BEEF-vdW gives Nb2SiB (P63/mmc, hexagonal) an electronic DOS in a window of about ±0.4 eV centered on the Fermi energy of 0.441 states/eV per atom.
LDA gives TaNbS4 (P-6m2) (1 + 1 superlattice) an electronic DOS in a window of about ±0.4 eV centered on the Fermi energy of 0.685 states/eV per atom.
HSE06 predicts that Sc3Sb2Te (P-3m1) has an electronic DOS in a window of about ±0.4 eV centered on the Fermi energy of 0.327 states/eV per atom.
LDA gives Ga2Al2Co3Mn (P4mm, tetragonal) (2:2 superlattice) an electronic DOS in a window of about ±0.4 eV centered on the Fermi energy of 0.589 states/eV per atom, a spin polarisation near the Fermi level of -19.71 %, a maximum atom-resolved spin moment of 1.758 μB, a MCA energy (positive for easy-axis anisotropy) of 0.046 meV/atom, a K_u of 0.649 MJ/m³ and an orbital magnetic moment of the most magnetic element of 0.050 μB.